DFT results

| Compound | Case | Method | Remark | Result |
|---|---|---|---|---|
| bare (111) face of copper | reaction Ru(dmpd)2 → Ru(dmpd)* + dmpd* (Ru(dmpd)2 = bis(2,4-dimethylpentadienyl)ruthenium) at a full inhibitor layer of butanethiol (bound by BuSH → C4H9S* + ½ H2; 6.1 per nm²), 1.48 nm² cell, gas at 10 Pa | transition-state theory on optB88-vdW//r²SCAN+rVV10 | not checked against measurements; a surface atom is drawn up, over an unknown barrier; from a constrained structure, not a true saddle; with estimated vibrations | log10 of the rate constant of the reaction from the adsorbed state in s⁻¹ (250 °C) -22.9 |
| amorphous Ta2O5 surface bearing 4.7 OH groups per nm² | reaction O-H* + MoCp2H2 → O-MoH2(C5H5)* + CpH (MoCp2H2 = bis(cyclopentadienyl)dihydridomolybdenum), 1.27 nm² cell, gas at 10 Pa | transition-state theory on optB88-vdW//r²SCAN+rVV10 | r2SCAN+rVV10 missed its lab check on sticking probabilities; one patch of a glass that a learned potential made; the slab has a lower form; with estimated vibrations | log10 of the rate constant of the reaction from the adsorbed state in s⁻¹ (250 °C) -5.9 |
| amorphous WO3 with 4.1 × 10¹⁴ OH/cm² (model of W native oxide) | reaction [C2H5O]* + MoCl5 → Cl* + [C2H5O]MoCl4 at a full inhibitor layer of ethanol (bound by EtOH + OH* → C2H5O* + H2O; 3.4 per nm²), less one molecule per cell,, 1.46 nm² cell, gas at 10 Pa | transition-state theory on HSE06-D3(BJ)//r²SCAN+rVV10 | not checked against measurements; a higher saddle may lie on the way; a lower path may exist; an unconfirmed saddle; one patch of a glass that a learned potential made; with estimated vibrations | log10 of the rate constant of the reaction from the adsorbed state in s⁻¹ (400 °C) -3.2 |
| (OH + H)/Si(100)-(2×1) (1 OH and 1 H per dimer, all OH on the same side of the row) | reaction O-[C3H9Si]* + MoCl5 → O-MoCl4* + [C3H9Si]Cl at a full inhibitor layer of (dimethylamino)trimethylsilane (bound by SiMe3(NMe2) + H* → SiC3H9* + C2H7N; 3.4 per nm²), less one molecule per cell,, 1.18 nm² cell, gas at 10 Pa | transition-state theory on optB88-vdW//r²SCAN+rVV10 | not checked against measurements; an electron may have moved between the precursor and the surface; an unconfirmed saddle; its electronic state is in doubt; with estimated vibrations | log10 of the rate constant of the reaction from the adsorbed state in s⁻¹ (400 °C) -4.1 |